At the r2SCAN level, the Ta-Zr pair (Ta_{Hf}–Zr_{Hf}) in m-HfO2 (charge state +1) (remark: such values missed their lab check, which had only other elements) shows a Hf 4f binding energy shift relative to defect-free bulk in the initial-state approximation (single atom 3.0 Å from the defect centre) of 0.29 eV.